When LaAgSeSO<sub>8</sub> (P3m1) (+2.4% biaxial strain in the (0001) plane) is calculated with HSE06, the calculated band gap is 4.80 eV.
When Pb<sub>2</sub>CdSnS<sub>4</sub> (R-3m) is calculated with r2SCAN, the elastic Debye temperature is 231.4 K.
When Cr<sub>2</sub>NbVO<sub>8</sub> (P2/m) is calculated with PBEsol, the mean distance from the Cr site to its 6 nearest neighbours is 1.934 Å.
We ran PBEsol+DMFT on NbWPd<sub>8</sub> (P4/m) and found that its largest lasting moment of a d shell in the paramagnet is 0.138 μB, its largest instantaneous moment of a d shell is 1.753 μB and its mass enhancement of the quasiparticles is 1.060.
We ran r²SCAN+D3(BJ) on PtTiNb<sub>2</sub>S<sub>8</sub> (P3m1) (at 1.5 GPa) and found that its lattice constant a is 3.408 Å, its lattice constant c is 22.19 Å, its density is 5.100 g/cm³, its mean distance to the nearest neighbour is 2.430 Å, its shortest distance from S to its first shell of neighbours is 2.357 Å and its longest distance from S to its first shell of neighbours is 2.476 Å.
We ran vdW-DF-cx on SrLaFeSnO6 (Pc) (remark: not the ground state) and found that its calculated band gap is 0.43 eV.
We ran HISS on ilmenite CdSnO<sub>3</sub> (R-3 order with 25% unlike pairs) and found that its calculated band gap is 3.81 eV. In experiments on CdSnO3 (ilmenite, R-3), the band gap is 3.07 eV.
We ran DD-RSH-CAM on C<sub>5</sub>H<sub>10</sub>N<sub>10</sub>O<sub>2</sub> (P-1) (at 2 GPa) and found that its calculated smallest direct gap is 6.865 eV.
When TiWB<sub>2</sub> (Amm2) is calculated with PBEsol, the volume is 10.1 Å³ per atom.
When BaPdSn2 (C2/c) is calculated with PBEsol, the formation energy is -0.66 eV per atom.
We ran HSE06+D3(BJ) on NbV<sub>2</sub>Se<sub>4</sub>Te<sub>2</sub> (P3m1) (on the lattice of NbMo2Se4Te2) and found that its density of states within about 0.2 eV of the Fermi level is 0.130 states/eV per atom, its spin polarisation near the Fermi level is 1.96 % and its largest spin moment on one atom is 1.366 μB.
We ran r²SCAN+D3(BJ) on ordered Hf<sub>0.5</sub>Zr<sub>0.5</sub>VCN (C2/m) and found that its calculated band gap is 0.00 eV.
When WIr<sub>2</sub>Co (I4/mmm) is calculated with PBEsol, the density of states within about 0.2 eV of the Fermi level is 0.821 states/eV per atom, the mean Fermi velocity is 3.710 10⁵ m/s, the spin polarisation near the Fermi level is -11.02 %, the largest spin moment on one atom is 1.151 μB and the energy relative to the Cmcm structure is 66.51 meV/atom.
When Y<sub>8</sub>Ni (P-62m) is calculated with SevenNet-l3i5 (machine-learned potential), the volume is 29.8 Å³ per atom.
When IrPd<sub>7</sub> (Fm-3m) is calculated with LDA (VWN), the calculated band gap is 0.00 eV.
We ran r²SCAN+SOC on TaTiCo<sub>3</sub>Cu (R3m) (+2.4% uniaxial strain along [0001], other dimensions held) and found that its density of states within about 0.2 eV of the Fermi level is 1.252 states/eV per atom, its energy relative to the unstrained cell is 8.635 meV/atom and its uniaxial stress, positive in tension is 8.764 GPa.